reaction Rh(C2H4)2(acac)* → Rh(CH3C(O)CHC(CH2)O)(C2H4)2* + H* on Rh(211) precovered with 7.9 NH per nm², 1.78 nm² cell, acac: acetylacetonate | rev-vdW-DF2 | length of the breaking C-H bond in the transition state 1.52 Å | magnitude of the TS imaginary frequency with the slab atoms held fixed 930 cm^-1 | net Bader charge on the adsorbate in the activated complex -0.24 e | change in forward activation energy on including zero-point energy -0.14 eV
dissociation of adsorbed CH3CH into adsorbed CH2CH and H on Ir(100) | rev-vdW-DF2 | length of the breaking C-H bond in the transition state 1.44 Å | magnitude of the TS imaginary frequency with the slab atoms held fixed 601 cm^-1 | net Bader charge on the adsorbate in the activated complex -0.10 e | change in forward activation energy on including zero-point energy -0.12 eV
loss of one H atom from adsorbed HCOOH to the Ru(0001) surface, leaving COOH* and H*, at a fluorine precoverage of 11.8 atoms per nm², surface cell area 1.02 nm² | rev-vdW-DF2 | length of the breaking C-H bond in the transition state 1.42 Å | magnitude of the TS imaginary frequency with the slab atoms held fixed 480 cm^-1 | net Bader charge on the adsorbate in the activated complex 0.10 e | change in forward activation energy on including zero-point energy -0.14 eV